{"compound": "bare NbN(100) following hydrogen adsorption, 10.3 × 10¹⁴ cm⁻² H added", "system": "removal of one surface atom as NbH(g), lateral cell area of 0.78 nm²", "method": "rev-vdW-DF2//r²SCAN+rVV10", "remark": "not checked against measurements; a rebuilt layer, which a real surface needn't reach; an upper bound", "removal energy at the easiest site found, with any ligands taken from the surface [eV]": 8.41}